DFT results

## Sr₃Ta₂O₈ (R3̄m)
evGW0@r2SCAN results
computed E_gap: 6.07 eV

## Y7RuO12 (P1), middle pair
PBEsol results
total spin magnetic moment of the cell: 2 μ_B
largest local spin magnetic moment μ_spin: 0.755 μ_B